Calculated properties

r²SCAN-D4//ωB97X-D3(BJ) gives the electron-induced dipolar dissociation of gaseous HfClBr₃ into Br⁻ and HfClBr₂⁺ (remark: not checked against measurements) a 0 K thermochemical limit for the reaction of 8.88 eV.

ωB97M-V//ωB97X-D3(BJ) predicts that electron-impact dissociative attachment of BCl(OH)₂ gas forming B(OH)₂ and Cl⁻ (remark: not checked against measurements) has a 0 K thermochemical limit for the reaction of 1.71 eV.

ωB97M-V//ωB97X-D3(BJ) predicts that the gas-phase dissociative ionization e⁻ + NiMe → Ni⁺ + CH3 + 2 e⁻ (remark: not checked against measurements; the double hybrid and the other functionals disagree) has a 0 K thermochemical limit for the reaction of 10.13 eV.

B2GP-PLYP-D3(BJ)//ωB97X-D3(BJ) predicts that the reaction HfCl(NH₂)₃(g) + e⁻ → HfCl(NH₂)₂⁻(g) + NH₂(g) (remark: not checked against measurements) has a 0 K thermochemical limit for the reaction of 4.00 eV.

PBE0-D3(BJ)//ωB97X-D3(BJ) predicts that the gas-phase dissociative electron attachment e⁻ + AlHBr → AlH⁻ + Br (remark: not checked against measurements) has a 0 K thermochemical limit for the reaction of 2.80 eV.

B2GP-PLYP-D3(BJ)//ωB97X-D3(BJ) gives the gas-phase dissociative ionization e⁻ + AlH(tBu) → Al(tBu) + H⁺ + 2 e⁻ (remark: not checked against measurements) a 0 K thermochemical limit for the reaction of 15.53 eV.

ωB97M-V//ωB97X-D3(BJ) predicts that the ionizing electron–Pt(O₂CH) collision yielding neutral Pt, a rearranged O₂CH cation and 2 free electrons in the gas phase (remark: not checked against measurements; a ground state's spin is unsure) has a 0 K thermochemical limit for the reaction of 10.57 eV.

r²SCAN-D4//ωB97X-D3(BJ) gives dissociative electron attachment to gas-phase GeH(CF₃) yielding Ge(CF₃)⁻ + H (remark: not checked against measurements) a 0 K thermochemical limit for the reaction of 0.94 eV.

ωB97M-V//ωB97X-D3(BJ) gives the gas-phase dissociative ionization e⁻ + HfCp(OH)2 → Hf(OH)2⁺ + Cp + 2 e⁻ (remark: not checked against measurements) a 0 K thermochemical limit for the reaction of 10.81 eV.

r²SCAN-D4//ωB97X-D3(BJ) predicts that the gas-phase dissociative ionization e⁻ + Co(MeCp)H → CoH + MeCp⁺ + 2 e⁻ (remark: not checked against measurements; a ground state's spin is unsure) has a 0 K thermochemical limit for the reaction of 11.03 eV.

B2GP-PLYP-D3(BJ)//ωB97X-D3(BJ) gives the gas-phase ion-pair formation e⁻ + Ru(allyl)(CO) → Ru(CO)⁺ + allyl⁻ + e⁻ (remark: not checked against measurements) a 0 K thermochemical limit for the reaction of 10.23 eV.

CCSD(T)//ωB97X-D3(BJ) predicts that the gas-phase dissociative electron attachment e⁻ + GeH2MeCl → GeH2Cl + CH3⁻ (remark: not checked against measurements) has a 0 K thermochemical limit for the reaction of 3.36 eV.

ωB97M-V//ωB97X-D3(BJ) gives the gas-phase dissociative electron attachment e⁻ + CF3CH=CF2 → CF2=CH + CF3⁻ (parent molecule: 1,1,3,3,3-pentafluoropropene) (remark: not checked against measurements) a 0 K thermochemical limit for the reaction of 3.00 eV.

r²SCAN-D4//ωB97X-D3(BJ) gives the electron-induced dipolar dissociation of gaseous C₅F₁₂ into F⁻ and CF₃CF₂CF₂CF₂CF₂⁺ (parent molecule: perfluoropentane) (remark: not checked against measurements) a 0 K thermochemical limit for the reaction of 10.71 eV.

ωB97M-V//ωB97X-D3(BJ) gives the gas-phase dissociative ionization e⁻ + InMe2(NH3) → InMe2⁺ + NH3 + 2 e⁻ (remark: not checked against measurements) a 0 K thermochemical limit for the reaction of 6.32 eV.

PBE0-D3(BJ)//ωB97X-D3(BJ) gives the electron-induced dipolar dissociation of gaseous Si(O)HBr into O⁻ and SiHBr⁺ (remark: not checked against measurements) a 0 K thermochemical limit for the reaction of 13.37 eV.

ωB97M-V//ωB97X-D3(BJ) gives the gas-phase dissociative electron attachment e⁻ + GaH3(NMe3) → GaH2(NMe3)⁻ + H (remark: not checked against measurements) a 0 K thermochemical limit for the reaction of 3.01 eV.

r²SCAN-D4//ωB97X-D3(BJ) gives the gas-phase dissociative electron attachment e⁻ + Ru(NMe2) → Ru⁻ + NMe2 (remark: not checked against measurements; an atom's spin-orbit lowering may be too small) a 0 K thermochemical limit for the reaction of 1.46 eV.

CCSD(T)//ωB97X-D3(BJ) gives the electron-induced dipolar dissociation of gaseous CoBr₂ into Br⁻ and CoBr⁺ (remark: not checked against measurements) a 0 K thermochemical limit for the reaction of 8.97 eV.

CCSD(T)//ωB97X-D3(BJ) gives dissociative electron ionisation of an isolated SnF₃Br molecule into SnF₂Br⁺, atomic fluorine and 2 outgoing electrons (remark: not checked against measurements) a 0 K thermochemical limit for the reaction of 13.93 eV.

ωB97M-V//ωB97X-D3(BJ) gives the gas-phase ion-pair formation e⁻ + ScH(vinyl)2 → Sc(vinyl)2⁺ + H⁻ + e⁻ (remark: not checked against measurements) a 0 K thermochemical limit for the reaction of 7.98 eV.

CCSD(T)//ωB97X-D3(BJ) predicts that electron-impact dissociative attachment of CoF₂(NH₂) gas forming CoF(NH₂) and F⁻ (remark: not checked against measurements) has a 0 K thermochemical limit for the reaction of 0.20 eV.

B2GP-PLYP-D3(BJ)//ωB97X-D3(BJ) predicts that the gas-phase reaction e + FeCl(CO)₃ → Fe(CO)₃ + Cl⁺ + 2e (remark: not checked against measurements; a ground state's spin is unsure; spin-contaminated) has a 0 K thermochemical limit for the reaction of 16.44 eV.

B2GP-PLYP-D3(BJ)//ωB97X-D3(BJ) gives the gas-phase dissociative electron attachment e⁻ + SnMe4 → SnMe3⁻ + CH3 (remark: not checked against measurements) a 0 K thermochemical limit for the reaction of 1.37 eV.

PBE0-D3(BJ)//ωB97X-D3(BJ) predicts that the gas-phase electron-impact dissociative ionization NH + e⁻ → H⁺ + N + 2e⁻ (remark: not checked against measurements) has a 0 K thermochemical limit for the reaction of 17.11 eV.

PBE0-D3(BJ)//ωB97X-D3(BJ) predicts that the gas-phase dissociative ionization e⁻ + Ru(PhEt)(dmbd) → Ru(dmbd)⁺ + PhEt + 2 e⁻ (PhEt: ethylbenzene, dmbd: 2,3-dimethylbutadiene) (remark: not checked against measurements) has a 0 K thermochemical limit for the reaction of 9.09 eV.

B2GP-PLYP-D3(BJ)//ωB97X-D3(BJ) gives the gas-phase ion-pair formation e⁻ + Zn(allyl) → Zn⁺ + allyl⁻ + e⁻ (remark: not checked against measurements) a 0 K thermochemical limit for the reaction of 8.91 eV.

B2GP-PLYP-D3(BJ)//ωB97X-D3(BJ) predicts that the gas-phase dissociative electron attachment e⁻ + MoCpMe(CO) → MoCp(CO) + CH3⁻ (remark: not checked against measurements; a ground state's spin is unsure; spin-contaminated) has a 0 K thermochemical limit for the reaction of 2.36 eV.

PBE0-D3(BJ)//ωB97X-D3(BJ) predicts that the gas-phase reaction e + SbOBr₂ → SbOBr + Br⁺ + 2e (remark: not checked against measurements) has a 0 K thermochemical limit for the reaction of 13.15 eV.

r²SCAN-D4//ωB97X-D3(BJ) predicts that the gas-phase ion-pair formation e⁻ + BH2(OSiMe3) → BH(OSiMe3)⁺ + H⁻ + e⁻ (remark: not checked against measurements) has a 0 K thermochemical limit for the reaction of 9.24 eV.

PBE0-D3(BJ)//ωB97X-D3(BJ) predicts that the gas-phase reaction e + TeO(OH) → Te(OH) + O⁺ + 2e (remark: not checked against measurements) has a 0 K thermochemical limit for the reaction of 17.59 eV.

CCSD(T)//ωB97X-D3(BJ) gives the gas-phase dissociative electron attachment e⁻ + AlMe(iBu) → Al(iBu) + CH3⁻ (remark: not checked against measurements) a 0 K thermochemical limit for the reaction of 1.84 eV.